compound  symmetry  case  theory  remark  result  measured
NiCoGa2  P4/mmm  -  HISS  -  atomic volume 11.5 A^3/atom  -
Al4Se3SCl4  P1  -  MACE-MPA-0+D3(BJ) (machine-learned potential)  -  bulk modulus K 19 GPa  -
NaLiGeF6  P312  -  RS-DDH  -  calculated Eg^dir 12.74 eV  -
NbPd  P4/nmm  -  PBEsol  -  elastic stiffness c44 93.89 GPa  -
Zn4HgSTe4  R3m  -  MACE-MPA-0 (machine-learned potential)  -  elastic stiffness c44 16.50 GPa; Hill-averaged Poisson ratio 0.321; vL (polycrystal) 3.469 km s⁻¹; vt (polycrystal) 1.782 km s⁻¹; θD from elastic constants 192.9 K  -
Pd2AgSn  Fm-3m  -  r2SCAN+rVV10  -  density of states within about 0.2 eV of the Fermi energy 0.356 states/eV per atom; Fermi-surface average of vF 10.11 10⁵ m/s  -
Ir2CdGa  Cmmm  -  PBEsol  -  atomic volume 15.0 A^3/atom  -
rock-salt TiN  Fm-3m  -  r2SCAN+D3(BJ)  -  density of states within about 0.2 eV of the Fermi energy 0.398 states/eV per atom; Fermi-surface average of vF 7.420 10⁵ m/s; polarization-averaged intraband plasma energy 7.963 eV; directionally averaged resistivity–mean free path product 5.934 10⁻¹⁶ Ω m²  plasma energy 7 eV
Pd2AuZn3  P4/mmm  +1.5% biaxial strain in the (001) plane  r2SCAN  -  unit cell dimension a 2.995 Å; unit-cell parameter c 9.744 Å; ρ_calc 11.52 g/cm³; average distance from each atom to its closest neighbor 2.651 Å; min. Au–1NN distance 2.740 Å; maximum first-shell Au–neighbour separation r_max 2.995 Å  -
Cd5ZnS4Te2  Cm  -  rev-vdW-DF2  doubtful: the gap is so narrow that the bands may be inverted  electron effective mass 0.07 m_e  -
Si4C3Ge  Pmm2  at 12 GPa  HSE06  -  density of states within about 0.2 eV of the Fermi energy 0.086 states/eV per atom  -
Ge7C9  P3m1  -  PET-OMat-S (machine-learned potential)  -  elastic stiffness c44 93.54 GPa; Hill-averaged Poisson ratio 0.191; vL (polycrystal) 7.729 km s⁻¹; vt (polycrystal) 4.779 km s⁻¹; θD from elastic constants 692.7 K  -
CsKP2O4  C2  -  HSE06  -  calculated band-gap energy 4.00 eV  -
B3N2P  Imm2  -1.5% biaxial strain in the (100) plane  SCAN+rVV10  -  atomic volume 7.5 A^3/atom  -
BaAu2TiTe4  I222  -  PET-MAD-S 1.6 (machine-learned potential)  doubtful: it relaxed to a cell whose proportions differ from the given one's by over 8%  formation enthalpy -0.80 eV per atom  -
ScCu4In  F-43m  -  r2SCAN  -  bulk modulus K 126 GPa  -
Ni4Au  R-3m  at 2 GPa  HSE06  doubtful: the cell isn't fully relaxed  calculated band-gap energy 0.00 eV  -
KAlTe2  I4/mcm  -  HISS  -  calculated band-gap energy 2.82 eV  -
Ge3O4  P21/c  -  HSE06  -  calculated Eg^dir 3.827 eV  -
Zr2CO  R-3m  +1% uniaxial strain along [0001]  PBEsol  -  bulk resistivity × MFP, basal plane 9.071 10⁻¹⁶ Ω m²; bulk resistivity × MFP, c direction 23.48 10⁻¹⁶ Ω m²; ΔE vs. the undeformed cell 0.864 meV/atom; uniaxial normal stress (compression negative) 2.400 GPa  -
Zn4SeS3F4  P1  -  r2SCAN  -  lowest zone-center optical phonon frequency (negative if imaginary) 32.81 1/cm; mean high-frequency relative permittivity 3.360; directionally averaged long-wavelength refractive index 1.833  -
SrMg2In2  I4/mmm  -  PBEsol  -  lowest zone-center optical phonon frequency (negative if imaginary) 59.22 1/cm  -
Si2Te3S  C2  -  GLLB-SC  -  hole eff. mass (directional harmonic avg.) 0.847 m_e  -
LaZn2Al2  P4/mmm  on the lattice of SrZn2Al2  PBEsol  -  room-temperature resistivity 16.2 uOhm cm  -